Simulation summary

COH* → OH* + C* on Rh(111) was studied in harmonic transition-state theory on optB88-vdW//rev-vdW-DF2 (remark: the same calculation in rev-vdW-DF2 missed its lab check on barriers), where its log10 kf(200 °C) in s⁻¹ equals -5.1, its log10 kf(300 °C) in s⁻¹ equals -2.1, its log10 kf(400 °C) in s⁻¹ equals 0.1 and its log10 kb (s⁻¹ per site, unit coverages) at 300 °C equals 2.9.
CH2CO(ads) → CH2C(ads) + O(ads) on the Mo(111) surface was studied in harmonic transition-state theory on RPBE//rev-vdW-DF2, where its log10 kf(200 °C) in s⁻¹ equals 5.4, its log10 kf(300 °C) in s⁻¹ equals 6.8, its log10 kf(400 °C) in s⁻¹ equals 7.7, its log10 kb (s⁻¹ per site, unit coverages) at 300 °C equals -0.3 and its log10 of the probability of reaction per surface impingement from the gas at 300 °C equals 0.0.
Ir(CH3C(O)CC(CH3)O)(C2H4)2(ads) → Ir(C2H4)2(ads) + CH3C(O)CC(CH3)O(ads) on Ir(111) was studied in harmonic transition-state theory on RPBE//rev-vdW-DF2 (remark: no saddle, as the path falls straight to the products), where its log10 kf(200 °C) in s⁻¹ equals 12.9, its log10 kf(300 °C) in s⁻¹ equals 12.8, its log10 kf(400 °C) in s⁻¹ equals 12.7 and its log10 kb (s⁻¹ per site, unit coverages) at 300 °C equals 4.9.
the reaction BN* → B* + N* on Ru(0001) was studied in harmonic transition-state theory on rev-vdW-DF2 (remark: this method missed its lab check on barriers), where its log10 kf(200 °C) in s⁻¹ equals 1.9, its log10 kf(300 °C) in s⁻¹ equals 3.9, its log10 kf(400 °C) in s⁻¹ equals 5.2 and its log10 kb (s⁻¹ per site, unit coverages) at 300 °C equals 0.8.